Simulation summary

Calculations on Mg3FePt12 (P4/mmm) with r2SCAN meta-GGA yield a bulk modulus B of 215 GPa.

With r2SCAN meta-GGA, we obtain for cubic perovskite barium ruthenium trioxide (Pm$\bar{3}$m) a bulk modulus B of 172 GPa.

Calculations on tetragonal Ti$_2$CrAg (P4/mmm) with r2SCAN meta-GGA yield a bulk modulus B of 110 GPa.

Calculations on monoclinic C$_{14}$H$_{10}$CuN$_6$O$_4$ (Cc) with r²SCAN+rVV10 yield a bulk modulus B of 20 GPa.

Calculations on rhombohedral ordered Sc$_2$Mg$_{0.5}$Zn$_{0.5}$Ir (R$\bar{3}$m) with r2SCAN meta-GGA yield a bulk modulus B of 117 GPa.

With r2SCAN meta-GGA, we obtain for cubic ScNbCr$_4$ (F$\bar{4}$3m) a bulk modulus B of 57 GPa.

Calculations on BaPt3P (P4/nmm) with r2SCAN meta-GGA yield a bulk modulus B of 129 GPa.

Calculations on monoclinic bismuth orthoniobate (BiNbO$_4$) (C2/c) with r2SCAN meta-GGA yield a bulk modulus B of 138 GPa.

With r2SCAN meta-GGA, we obtain for monoclinic disilver dichromate (Ag$_2$Cr$_2$O$_7$) (C2/m) a bulk modulus B of 53 GPa.

With r2SCAN meta-GGA, we obtain for PrRu2Si2 (I4/mmm, #139) a bulk modulus B of 136 GPa.

Calculations on C2H6O2S (Cmcm) with r²SCAN+rVV10 yield a bulk modulus B of 14 GPa.

With r²SCAN+rVV10, we obtain for triclinic C$_{12}$H$_{26}$N$_2$O$_{10}$ (P$\bar{1}$) a bulk modulus B of 21 GPa.

With r2SCAN meta-GGA, we obtain for orthorhombic CoZnIn (Pmmm) a bulk modulus B of 93 GPa.

With r2SCAN meta-GGA, we obtain for monoclinic Zr$_2$W$_4$Al$_3$C$_3$ (C2/c) a bulk modulus B of 204 GPa.

Calculations on orthorhombic Y$_2$RhSi (Amm2) with r2SCAN meta-GGA yield a bulk modulus B of 90 GPa.

Calculations on hexagonal La$_3$MnGaSe$_7$ (P6$_3$) with r²SCAN+rVV10 yield a bulk modulus B of 54 GPa.